Compound; Space group; System; Method; Specific surface energy [J/m2]
Ba3SrO4; Pm-3m; (110) surface; r²SCAN; 0.62